Simulation summary

crystal	system	theory	remark	result
amorphous Ga-Zn oxide (Ga:Zn = 1:2)	O atom (bonded to 1 Ga and 3 Zn; to 1 Ga and 2 Zn without the defect; 3.33 Å from the defect) at an O vacancy holding one H (charge -1; as H on metal; the missing O was bonded to 1 Ga and 2 Zn; nearest metals Zn at 1.5 Å, Ga at 1.6 Å, Zn at 1.9 Å, Ga at 3.2 Å and Zn at 3.2 Å)	r2SCAN meta-GGA	not checked against measurements; a learned potential made the glass; metals trap two of the electrons, and in HSE06 such forms are almost never as stable as charge +1; without the cell's charged background, about 0.2 eV higher per unit of positive charge; with the core hole its sign may differ	initial-state O 1s binding-energy shift (relative to its element's mean in the defect-free film) -0.10 eV; initial-state O 1s binding-energy shift (relative to the same atom without the defect) -0.31 eV
a-InGaO (In:Ga = 1:1)	O vacancy holding one H (charge +1)	r2SCAN meta-GGA	not checked against measurements; a learned potential made the glass; without the cell's charged background, about 0.2 eV higher per unit of positive charge; with the core hole its sign may differ; some sites aren't minima in HSE06; some sites include a lasting rearrangement of the glass	initial-state O 1s binding-energy shift (averaged over the O within 4 Å of the defect, relative to the same atoms without it, mean over 24 sites) 0.11 eV; initial-state O 1s binding-energy shift (averaged over the O within 4 Å of the defect, relative to the same atoms without it, lowest of 24 sites) -0.06 eV; initial-state O 1s binding-energy shift (averaged over the O within 4 Å of the defect, relative to the same atoms without it, highest of 24 sites) 0.28 eV
amorphous 2:1:3 indium-gallium-zinc oxide	O atom (bonded to 1 In and 3 Zn; 2.16 Å from the defect) at an O vacancy (charge +2; the missing O was bonded to 3 In and 1 Zn; nearest metals In at 2.2 Å, Zn at 2.4 Å, In at 2.4 Å, In at 2.5 Å and Zn at 2.8 Å)	r2SCAN meta-GGA	not checked against measurements; a learned potential made the glass; without the cell's charged background, about 0.2 eV higher per unit of positive charge; with the core hole its sign may differ	initial-state O 1s binding-energy shift (relative to its element's mean in the defect-free film) -0.10 eV; initial-state O 1s binding-energy shift (relative to the same atom without the defect) 0.65 eV
amorphous 3:1:1 indium-gallium-zinc oxide	O atom (bonded to 2 In and 2 Zn; to 1 In and 2 Zn without the defect; 2.71 Å from the defect) at an O vacancy holding one H (charge -1; as H on metal; the missing O was bonded to 2 In and 2 Zn; nearest metals Zn at 1.8 Å, Zn at 1.9 Å, In at 2.1 Å, In at 2.6 Å and Zn at 3.7 Å)	r2SCAN meta-GGA	not checked against measurements; a learned potential made the glass; it may ionize in a larger cell; metals trap two of the electrons, and in HSE06 such forms are almost never as stable as charge +1; without the cell's charged background, about 0.2 eV higher per unit of positive charge; with the core hole its sign may differ	initial-state O 1s binding-energy shift (relative to its element's mean in the defect-free film) -0.69 eV; initial-state O 1s binding-energy shift (relative to the same atom without the defect) -0.03 eV
a-InGaO (In:Ga = 1:2)	O atom (bonded to 3 Ga; 1.90 Å from the defect) at an O vacancy holding one H (charge -1; as H on metal; the missing O was bonded to 1 In and 3 Ga; nearest metals Ga at 1.7 Å, Ga at 1.9 Å, Ga at 2.2 Å, In at 2.5 Å and Ga at 3.4 Å)	r2SCAN meta-GGA	not checked against measurements; a learned potential made the glass; it may ionize in a larger cell; metals trap two of the electrons, and in HSE06 such forms are almost never as stable as charge +1; without the cell's charged background, about 0.2 eV higher per unit of positive charge; with the core hole its sign may differ	initial-state O 1s binding-energy shift (relative to its element's mean in the defect-free film) 0.34 eV; initial-state O 1s binding-energy shift (relative to the same atom without the defect) 0.45 eV
a-GaZnO (Ga:Zn = 5:1)	O atom (of a hydroxyl; neighbours Ga at 1.87 Å (which has 4 O), Ga at 2.19 Å (5 O); H at 0.972 Å; 0.97 Å from the defect) at interstitial H (charge +1; as a hydroxyl; nearest metals Ga at 2.3 Å, Ga at 2.8 Å, Ga at 2.9 Å, Zn at 2.9 Å and Ga at 3.1 Å)	r2SCAN meta-GGA	not checked against measurements; a learned potential made the glass; without the cell's charged background, about 0.2 eV higher per unit of positive charge; with the core hole its sign may differ	initial-state O 1s binding-energy shift (relative to its element's mean in the defect-free film) 0.79 eV; initial-state O 1s binding-energy shift (relative to the same atom without the defect) 0.83 eV
a-InGaO (In:Ga = 1:5)	O atom (bonded to 3 Ga; 2.84 Å from the defect) (the lower in shift of 2 such) at an O vacancy with two H 3.9 and 4.1 Å away (charge 0; as two H on metals; the missing O was bonded to 3 Ga; the metals nearest to the vacant site are Ga at 2.1 Å, Ga at 2.1 Å, Ga at 2.8 Å, Ga at 2.9 Å and Ga at 2.9 Å)	r2SCAN meta-GGA	not checked against measurements; a learned potential made the glass; includes a lasting rearrangement of the glass; with the core hole its sign may differ	initial-state O 1s binding-energy shift (relative to its element's mean in the defect-free film) -0.05 eV; initial-state O 1s binding-energy shift (relative to the same atom without the defect) -0.60 eV
amorphous Ga-Zn oxide (Ga:Zn = 2:1)	O atom (bonded to 2 Ga and 2 Zn; 3.28 Å from the defect) at interstitial H (charge +1; as a hydroxyl; nearest metals Ga at 2.4 Å, Zn at 2.5 Å, Ga at 2.5 Å, Ga at 2.6 Å and Zn at 3.3 Å)	r2SCAN meta-GGA	not checked against measurements; a learned potential made the glass; without the cell's charged background, about 0.2 eV higher per unit of positive charge; with the core hole its sign may differ	initial-state O 1s binding-energy shift (relative to its element's mean in the defect-free film) -0.07 eV; initial-state O 1s binding-energy shift (relative to the same atom without the defect) 0.08 eV
amorphous In-Ga-Zn oxide (In:Ga:Zn = 4:1:1)	O atom (bonded to 4 In; to 3 In without the defect; 3.51 Å from the defect) at interstitial H (charge -1; as a hydroxyl; nearest metals Zn at 2.5 Å, In at 2.5 Å, In at 2.7 Å, In at 2.8 Å and In at 3.0 Å)	r2SCAN meta-GGA	not checked against measurements; a learned potential made the glass; metals trap two of the electrons, and in HSE06 such forms are almost never as stable as charge +1; includes a lasting rearrangement of the glass; without the cell's charged background, about 0.2 eV higher per unit of positive charge; with the core hole its sign may differ	initial-state O 1s binding-energy shift (relative to its element's mean in the defect-free film) -0.10 eV; initial-state O 1s binding-energy shift (relative to the same atom without the defect) 0.15 eV
amorphous Ga-Zn oxide (Ga:Zn = 1:5)	O atom (bonded to 1 Ga and 3 Zn; 3.93 Å from the defect) at interstitial H (charge -1; as H on metal; nearest metals Zn at 1.6 Å, Zn at 1.8 Å, Zn at 3.0 Å, Zn at 3.0 Å and Zn at 3.2 Å)	r2SCAN meta-GGA	not checked against measurements; a learned potential made the glass; usually not the lowest form at this charge; without the cell's charged background, about 0.2 eV higher per unit of positive charge; with the core hole its sign may differ	initial-state O 1s binding-energy shift (relative to its element's mean in the defect-free film) -0.22 eV; initial-state O 1s binding-energy shift (relative to the same atom without the defect) -0.18 eV
amorphous 2:3:1 indium-gallium-zinc oxide	O atom (bonded to 1 In, 2 Ga and 1 Zn; 2.86 Å from the defect) at interstitial H (charge -1; as a hydroxyl; nearest metals Ga at 2.3 Å, In at 2.8 Å, In at 2.8 Å, In at 2.9 Å and Ga at 2.9 Å)	r2SCAN meta-GGA	not checked against measurements; a learned potential made the glass; metals trap two of the electrons, and in HSE06 such forms are almost never as stable as charge +1; includes a lasting rearrangement of the glass; without the cell's charged background, about 0.2 eV higher per unit of positive charge; with the core hole its sign may differ	initial-state O 1s binding-energy shift (relative to its element's mean in the defect-free film) 0.82 eV; initial-state O 1s binding-energy shift (relative to the same atom without the defect) -0.22 eV
a-InGaO (In:Ga = 2:1)	O atom (bonded to 3 In and 1 Ga; 3.23 Å from the defect) at an O vacancy (charge 0; the missing O was bonded to 2 In and 2 Ga; nearest metals Ga at 1.6 Å, In at 2.1 Å, Ga at 2.2 Å, In at 2.4 Å and Ga at 3.4 Å)	r2SCAN meta-GGA	not checked against measurements; a learned potential made the glass; the structure isn't a minimum in HSE06; with the core hole its sign may differ	initial-state O 1s binding-energy shift (relative to its element's mean in the defect-free film) 0.07 eV; initial-state O 1s binding-energy shift (relative to the same atom without the defect) 0.10 eV
amorphous 1:4:1 indium-gallium-zinc oxide	O atom (bonded to 2 Ga and 1 Zn; 2.88 Å from the defect) at an O vacancy holding two H (charge 0; as two H on metals; the missing O was bonded to 3 Ga; nearest metals Ga at 2.1 Å, Ga at 2.3 Å, Ga at 2.9 Å, Zn at 3.0 Å and Ga at 3.2 Å)	r2SCAN meta-GGA	not checked against measurements; a learned potential made the glass; includes a lasting rearrangement of the glass; with the core hole its sign may differ	initial-state O 1s binding-energy shift (relative to its element's mean in the defect-free film) -0.73 eV; initial-state O 1s binding-energy shift (relative to the same atom without the defect) -0.35 eV
amorphous form of InGaZnO<sub>4</sub>	O atom (bonded to 3 In and 1 Zn; 2.53 Å from the defect) at an O vacancy with one H 3.4 Å away (charge -1; as H on metal; the missing O was bonded to 3 In and 1 Ga; the metals nearest to the vacant site are Ga at 1.5 Å, Zn at 1.9 Å, Ga at 2.2 Å, Zn at 3.2 Å and Ga at 3.3 Å)	r2SCAN meta-GGA	not checked against measurements; a learned potential made the glass; metals trap two of the electrons, and in HSE06 such forms are almost never as stable as charge +1; without the cell's charged background, about 0.2 eV higher per unit of positive charge; with the core hole its sign may differ	initial-state O 1s binding-energy shift (relative to its element's mean in the defect-free film) -0.60 eV; initial-state O 1s binding-energy shift (relative to the same atom without the defect) -0.10 eV
amorphous 10:1:1 indium-gallium-zinc oxide	O atom (bonded to 4 In; 3.06 Å from the defect) at an O vacancy (charge 0; the missing O was bonded to 3 In and 1 Ga; nearest metals Ga at 1.7 Å, In at 1.9 Å, In at 2.4 Å, In at 2.9 Å and In at 3.5 Å)	r2SCAN meta-GGA	not checked against measurements; a learned potential made the glass; with the core hole its sign may differ	initial-state O 1s binding-energy shift (relative to its element's mean in the defect-free film) -0.16 eV; initial-state O 1s binding-energy shift (relative to the same atom without the defect) 0.04 eV
amorphous In-Ga-Zn oxide (In:Ga:Zn = 2:1:2)	O atom (bonded to 1 In, 1 Ga and 2 Zn; 3.80 Å from the defect) at interstitial H (charge +1; as a hydroxyl; nearest metals Zn at 2.5 Å, Zn at 2.5 Å, Ga at 2.5 Å, In at 2.7 Å and In at 3.2 Å)	r2SCAN meta-GGA	not checked against measurements; a learned potential made the glass; without the cell's charged background, about 0.2 eV higher per unit of positive charge; with the core hole its sign may differ	initial-state O 1s binding-energy shift (relative to its element's mean in the defect-free film) 0.40 eV; initial-state O 1s binding-energy shift (relative to the same atom without the defect) 0.05 eV
amorphous 3:2:1 indium-gallium-zinc oxide	O atom (bonded to 3 In and 1 Ga; 3.48 Å from the defect) at an O vacancy (charge +2; the missing O was bonded to 3 In; nearest metals In at 2.0 Å, In at 2.3 Å, In at 2.4 Å, Ga at 3.1 Å and Ga at 3.4 Å)	r2SCAN meta-GGA	not checked against measurements; a learned potential made the glass; without the cell's charged background, about 0.2 eV higher per unit of positive charge; with the core hole its sign may differ	initial-state O 1s binding-energy shift (relative to its element's mean in the defect-free film) -0.14 eV; initial-state O 1s binding-energy shift (relative to the same atom without the defect) -0.02 eV
a-InZnO (In:Zn = 2:1)	O atom (bonded to 3 In; 3.09 Å from the defect) at interstitial H (charge -1; as H on metal; nearest metals In at 1.8 Å, In at 1.9 Å, Zn at 2.6 Å, In at 3.2 Å and Zn at 3.5 Å)	r2SCAN meta-GGA	not checked against measurements; a learned potential made the glass; usually not the lowest form at this charge; without the cell's charged background, about 0.2 eV higher per unit of positive charge; with the core hole its sign may differ	initial-state O 1s binding-energy shift (relative to its element's mean in the defect-free film) -0.63 eV; initial-state O 1s binding-energy shift (relative to the same atom without the defect) -0.07 eV
a-InZnO (In:Zn = 1:1)	O atom (bonded to 3 In and 1 Zn; 2.80 Å from the defect) at interstitial H (charge -1; as a hydroxyl; nearest metals Zn at 2.5 Å, Zn at 2.6 Å, Zn at 2.7 Å, In at 2.9 Å and Zn at 3.2 Å)	r2SCAN meta-GGA	not checked against measurements; a learned potential made the glass; it may ionize in a larger cell; metals trap two of the electrons, and in HSE06 such forms are almost never as stable as charge +1; without the cell's charged background, about 0.2 eV higher per unit of positive charge; with the core hole its sign may differ	initial-state O 1s binding-energy shift (relative to its element's mean in the defect-free film) -0.20 eV; initial-state O 1s binding-energy shift (relative to the same atom without the defect) -0.06 eV
amorphous 1:3:6 indium-gallium-zinc oxide	O atom (bonded to 1 Ga and 3 Zn; 2.83 Å from the defect) at an O vacancy holding one H (charge -1; as H on metal; the missing O was bonded to 1 In, 1 Ga and 2 Zn; nearest metals Zn at 1.6 Å, Zn at 1.8 Å, Ga at 2.2 Å, In at 2.3 Å and Zn at 2.6 Å)	r2SCAN meta-GGA	not checked against measurements; a learned potential made the glass; it may ionize in a larger cell; metals trap two of the electrons, and in HSE06 such forms are almost never as stable as charge +1; without the cell's charged background, about 0.2 eV higher per unit of positive charge; with the core hole its sign may differ	initial-state O 1s binding-energy shift (relative to its element's mean in the defect-free film) -0.19 eV; initial-state O 1s binding-energy shift (relative to the same atom without the defect) 0.03 eV
amorphous 5:1:6 indium-gallium-zinc oxide	O atom (bonded to 1 In and 2 Ga; 2.87 Å from the defect) at an O vacancy holding one H (charge +1; as H on metal; the missing O was bonded to 2 In and 2 Zn; nearest metals Zn at 2.0 Å, In at 2.1 Å, In at 2.1 Å, Ga at 3.7 Å and Ga at 3.7 Å)	r2SCAN meta-GGA	not checked against measurements; a learned potential made the glass; includes a lasting rearrangement of the glass; without the cell's charged background, about 0.2 eV higher per unit of positive charge; with the core hole its sign may differ	initial-state O 1s binding-energy shift (relative to its element's mean in the defect-free film) 0.94 eV; initial-state O 1s binding-energy shift (relative to the same atom without the defect) 0.06 eV
amorphous form of In<sub>2</sub>O<sub>3</sub>	O atom (bonded to 4 In; to 3 In without the defect; 3.40 Å from the defect) at an O vacancy with one H 3.8 Å away (charge -1; as H on metal; the missing O was bonded to 3 In; the metals nearest to the vacant site are In at 1.8 Å, In at 1.9 Å, In at 2.2 Å, In at 3.5 Å and In at 3.5 Å)	r2SCAN meta-GGA	not checked against measurements; a learned potential made the glass; it may ionize in a larger cell; metals trap two of the electrons, and in HSE06 such forms are almost never as stable as charge +1; without the cell's charged background, about 0.2 eV higher per unit of positive charge; with the core hole its sign may differ	initial-state O 1s binding-energy shift (relative to its element's mean in the defect-free film) 0.06 eV; initial-state O 1s binding-energy shift (relative to the same atom without the defect) -0.06 eV